DFT results

Formula; Symmetry; System; Theory; Remark; Result
monoclinic Ni3Pt5Si4; No. 5; -; LDA; doubtful: it includes the strain energy of another functional's geometry; E_f -0.63 eV per atom
cubic InZrN2; No. 227; -; LDA; doubtful: it includes the strain energy of another functional's geometry; total-energy difference E − E(ordered P4/mmm) 50.19 meV atom⁻¹
monoclinic Li2ZnSiS2Te2; No. 5; -; WC; doubtful: it includes the strain energy of another functional's geometry; E_f -0.72 eV per atom
cubic RbPbRhF6; No. 216; under 2 GPa pressure; OFR2; -; directional harmonic mean hole mass ⟨1/mh*⟩⁻¹ 4.884 mₑ
tetragonal Hf2PdAs4; No. 115; -; PBEsol; -; calculated energy band gap 0.00 eV
rhombohedral ordered Ga0.6Al0.4P0.8Sb0.2; No. 160; -; SevenNet-0 (machine-learned potential); -; E_f -0.42 eV per atom
Zr2PtNi3Si4; P-4m2; -; r2SCAN; -; E_f -0.88 eV per atom
orthorhombic TiMoGe4; No. 22; -; r2SCAN; -; atomic volume 15.5 Å³/atom
tetragonal Mo3Al2; No. 127; under 10 GPa pressure; LAK; -; DOS near EF (about ±0.2 eV) 0.665 states/eV per atom
InMn4NiSe8; F-43m; -; HSE06; doubtful; calculated energy band gap 0.00 eV
Co6AlGaSi4; P6/mmm; -; PBEsol+DMFT; -; "max. long-lived d moment (PM state) 0.267 μB; maximum instantaneous local moment of a d shell 1.369 μB; quasiparticle mass enhancement 1.468"
trigonal CdGeTe; No. 156; -; rVV10; -; calculated energy band gap 0.00 eV
cubic Sr3SnS4; No. 221; -; PBEsol; without LO-TO splitting; ω_max(Γ) 225 cm-1
monoclinic ordered Cd0.5Hg0.25Zn0.25Te; No. 8; [001]–[010] shear strain: +4.5%; HSE06; -; "calculated smallest valence-to-conduction band gap at the same k-point 1.037 eV; strain-induced change in total energy 3.991 meV atom⁻¹; τ 0.842 GPa"
orthorhombic CoRh; No. 62; -; PET-OMat-S (machine-learned potential); without LO-TO splitting; ω_max(Γ) 242 cm-1
monoclinic BaFeCoP2; No. 5; -; r2SCAN; -; "crystallographic density Dx 5.912 g/cm3; average nearest-neighbour interatomic distance 2.403 Å; cell parameter a 5.300 Å; unit-cell parameter b 15.88 Å; c lattice constant 6.824 Å; conventional unit cell angle β 112.8 °"